Calculated properties

LaPdO3 [Pnma, #62], r2SCAN structure, axes c < a < b by LAK + Boltzmann transport with a constant relaxation time (remark: the same calculation in r2SCAN missed its lab check on Hall coefficients for a constant mean free path; the mean Hall coefficient's sign depends on the scattering that is assumed; so anisotropic that a polycrystal's value can lie far from the mean) -> ordinary weak-field Hall coefficient at 295 K (negative if electron-like) (field along a) -0.701 ×10⁻¹⁰ m³/C, ordinary weak-field Hall coefficient at 295 K (negative if electron-like) (field along b) 2.24 ×10⁻¹⁰ m³/C, ordinary weak-field Hall coefficient at 295 K (negative if electron-like) (field along c) -0.069 ×10⁻¹⁰ m³/C, ordinary weak-field Hall coefficient at 295 K (negative if electron-like) (averaged over directions) 0.489 ×10⁻¹⁰ m³/C